| Formula | Symmetry | Case | Functional | Remark | Result |
|---|---|---|---|---|---|
| AuGaSSe | Cm | - | PBEsol+D3(BJ) | doubtful | density of states within about 0.2 eV of the Fermi level 0.151 states/eV per atom |
| Ca2TiMnO6 | P4/mmm | on the lattice of Sr2TiMnO6 | LDA | - | mean distance to the nearest neighbour 2.032 Å; mean distance from the Ca site to its 12 nearest neighbours 2.691 Å |
| cubic iridium monosilicide | F-43m | under 12 GPa | MS2 | - | density of states within about 0.2 eV of the Fermi level 0.344 states/eV per atom; mean Fermi velocity 8.841 10⁵ m/s |
| monoclinic GaAl3PSb3 | Cm | - | PBE | - | calculated band gap 0.34 eV |